DFT results

Within PBE, HfTiV2O8 [Cmm2] is found to have a distance from V to its farthest first-shell neighbor of 2.118 angstrom.